Simulation summary

r²SCAN on HSE06 geometries run on aluminium nitride (AlN), (Li_Al + Ti_Al) complex, charge -2, spin 1/2, about Cs symmetry, nucleus: Al with 4 N at 1.83 to 1.90 Å, 2.95 Å from the atom with the most spin, mean of 2 alike finished: e²qQ/h of ²⁷Al = -5.91 MHz, N↑ − N↓ in the atom's Voronoi cell = 0.006 electrons